Calculated properties

| crystal | symmetry | case | functional | remark | result |
|---|---|---|---|---|---|
| beta-trisilicon tetranitride | - | Ag interstitial, charge 0, spin 1/2, about C3h symmetry, nucleus: N with 3 Si at 1.73 to 1.74 Å, 5.42 Å from the atom with the most spin, mean of 6 alike | r2SCAN on HSE06 geometries | - | quadrupolar coupling constant CQ for nitrogen-14 -2.31 MHz; Voronoi spin population of the atom 0.003 electrons |
| wurtzite gallium mononitride | - | Ru interstitial, charge +1, spin 1/2, about Cs symmetry, nucleus: N with 4 Ga at 1.92 to 2.03 Å and 1 Ru at 2.50 Å, 2.5 Å from the atom with the most spin | DD-PBE0 on HSE06 geometries | this charge is never the stable one; the sign means little, as η is near 1 | quadrupolar coupling constant CQ for nitrogen-14 -0.35 MHz |
| Si2N2O (disilicon dinitride oxide) | Cmc21 | substitutional vanadium impurity at the Si site, charge -1, spin 1, about C1 symmetry, nucleus: N with 2 Si at 1.67 Å and 1 V at 1.95 Å, 1.95 Å from the atom with the most spin | HSE | the sign means little, as η is near 1 | quadrupolar coupling constant CQ for nitrogen-14 -1.28 MHz; quadrupole asymmetry parameter 0.90 |
| h-boron nitride | - | N-site vacancy adjacent to a substitutional Mg impurity at the B site, at the measured lattice, charge -1, spin 1/2, about Cs symmetry, nucleus: N with 3 B at 1.46 to 1.55 Å, 1.55 Å from the atom with the most spin, mean of 2 alike | r2SCAN on HSE06 geometries | - | quadrupolar coupling constant CQ for nitrogen-14 1.14 MHz; Voronoi spin population of the atom 0.017 electrons |
| wurtzite aluminium nitride | - | substitutional Ir impurity at the Al site, charge -1, spin 3/2, about C3v symmetry, nucleus: N with 4 Al at 1.89 to 1.90 Å, 3.23 Å from the atom with the most spin | r2SCAN on HSE06 geometries | - | quadrupolar coupling constant CQ for nitrogen-14 -0.06 MHz; Voronoi spin population of the atom 0.024 electrons |